{"compound": "Au", "method": "r2SCAN + SOC", "remark": "not checked against measurements", "squared Drude plasma energy [eV²]": 78.8}
{"compound": "O dangling bond (backed by two Hf) near the interface of amorphous HfO2 on monolayer WS2", "system": "1.2 Å into the amorphous HfO2 from interface 1, Fermi level at the VBM of monolayer WS2, against H2 molecules", "method": "r2SCAN+rVV10", "remark": "one site in one model; not checked against measurements", "formation energy from the H-passivated site (charge -1) [eV]": 2.18}
{"compound": "the gas-phase dissociation RuH2(CO)2⁺ (rearranged) → RuH(CO)2 + H⁺", "method": "ωB97M-V//ωB97X-D3(BJ)", "remark": "not checked against measurements", "dissociation energy at 0 K [eV]": 8.40}
{"compound": "amorphous-phase InGaZnO4", "system": "O atom (bonded to 2 In and 1 Zn; 3.25 Å from the defect) at an O vacancy (charge 0; the missing O was bonded to 2 In, 1 Ga and 1 Zn; nearest metals Ga at 1.4 Å, In at 2.0 Å, Zn at 2.5 Å, In at 2.7 Å and Zn at 3.2 Å)", "method": "LAK on r2SCAN geometries", "remark": "such values missed their lab check; a learned potential made the glass", "quadrupole coupling C_Q of ¹⁷O [MHz]": 5.36}
{"compound": "aqueous cleavage of the Sn-O bond of Sn(OH)3-OSn(OH)2CH3 (a cluster model of a tin-oxo resist) by HF2⁻", "system": "with 3 extra explicit water molecules and 1 M etchant, route where the new group first attaches to the metal", "method": "PBE0-D3(BJ)/SMD//B3LYP-D4", "remark": "this method missed its lab check; another path, with a much lower barrier, may be taken instead; the metal has fewer neighbors than in many solids, so may react far more easily than its film; the metal may hold too few waters; ωB97M-V's barriers on metals are below measured ones; forms with a further bridge, which can be much lower, were left out", "Gibbs energy barrier at 25 °C (largest rise from the reactants or any minimum reached first) [kJ/mol]": 36.2, "log10 of the Eyring rate per bond in s⁻¹ (25 °C, 1 mol/L of etchant)": 6.5}
{"compound": "bare (0001)-oriented ruthenium surface", "system": "surface Ru atom (bonded to H and 9 Ru, and to C of the adsorbate; level with the adsorbate-free surface's top heavy atom; one of 2 alike) beside the adsorbed product of the step Et* → CH2=CH2* + H* (earlier: Et is adsorbed alone), θ = 0.99 nm⁻²", "method": "PBEsol ΔSCF on r2SCAN+rVV10 geometries", "remark": "the product may have lower forms", "core-level Ru 3d5/2 binding energy (from the Fermi level, calibrated to one measured line) [eV]": 279.80, "core-level Ru 3d5/2 binding-energy shift (relative to the substrate's own line) [eV]": -0.20}
{"compound": "free pair of neutral titanium and thallium atoms", "system": "lowest-lying state found, unrestricted orbitals", "method": "scalar-relativistic r2SCAN", "net number of unpaired spins (0.3 Å apart)": 1, "net number of unpaired spins (0.35 Å apart)": 1, "net number of unpaired spins (0.4 Å apart)": 1, "net number of unpaired spins (0.45 Å apart)": 3, "net number of unpaired spins (0.5 Å apart)": 3, "net number of unpaired spins (0.6 Å apart)": 1}
{"compound": "N segregated at the Σ3 (111)[1-10] symmetric tilt grain boundary in fcc Ir", "system": "areal solute density 1/0.77 nm⁻²", "method": "DFT (r2SCAN)", "remark": "only its sign was checked against measurements", "Rice-Wang change in the work of separation per solute atom (negative if embrittling) (solute at its most stable site on either fracture surface) [eV]": -2.99, "change in the work of separation per area (solute at its most stable site on either fracture surface) [J/m²]": -0.62}
{"compound": "clean C54-TiSi2(001) surface", "system": "bis(cyclopentadienyl)dihydridomolybdenum adsorbed, A = 1.57 nm² per cell", "method": "transition-state theory on r2SCAN+rVV10", "remark": "not checked against measurements; the adsorbed molecule has a nearly broken bond; the slab has a lower form", "Arrhenius activation energy of molecular desorption (250 °C) [eV]": 2.20, "log10 of the prefactor of molecular desorption in s⁻¹ (250 °C)": 18.1, "log10 of the rate constant of molecular desorption in s⁻¹ (150 °C)": -8.1, "log10 of the rate constant of molecular desorption in s⁻¹ (250 °C)": -3.1, "log10 of the rate constant of molecular desorption in s⁻¹ (350 °C)": 0.3, "log10 of the rate constant of molecular desorption in s⁻¹ (450 °C)": 2.7}
{"compound": "silicon nitride wet-etch step in which aqueous HF with H3PO4 breaks the Si-N bond of the model cluster SiF3-NHSiH3", "system": "3 additional explicit water molecules, 1 M preassociated etchant, associative pathway", "method": "ωB97M-V/SMD//B3LYP-D4", "remark": "this method missed its lab check", "electronic energy of the reactant complex relative to the separated reactants [kJ/mol]": -22.7, "electronic energy of the first transition state relative to the separated reactants (Si-F forms and H transfer) [kJ/mol]": -14.3, "electronic energy of the first intermediate relative to the separated reactants (adduct) [kJ/mol]": -65.5, "electronic energy of the second transition state relative to the separated reactants (H transfer) [kJ/mol]": -52.4, "electronic energy of the second intermediate relative to the separated reactants (adduct) [kJ/mol]": -85.9, "electronic energy of the third transition state relative to the separated reactants (Si-O forms) [kJ/mol]": -80.0}
{"compound": "InP", "system": "As on the In site, net charge 0 e", "method": "DFT (r2SCAN)", "Bader charge of P (mean over 4 atoms 2.5 Å from the defect's centre) [e]": -0.72, "Bader charge of In (one atom 4.1 Å from the defect's centre) [e]": 0.82, "Bader charge of In (mean over 10 atoms 4.2 Å from the defect's centre) [e]": 0.82}
{"compound": "short-circuited thin-film capacitor of (001)-oriented P4mm PbTiO3 contacted by the SrO planes of two SrVO3(001) electrodes", "system": "17 cation planes thick, ending in TiO2, cubic perovskite SrVO3 strained to fit the film, abrupt single-domain model, at the interface that the polarization points away from", "method": "r2SCAN+rVV10", "remark": "not checked against measurements", "distance from the film's outermost cations to the electrode's first plane [Å]": 2.12, "buckling of the electrode's first plane [Å]": 0.26, "Bader charge of the nearer half of the electrode [e/nm²]": 2.71, "mean Bader charge of the film's outermost O [e]": -1.29, "greatest height of the film's O beyond its outermost cations [Å]": 0.28}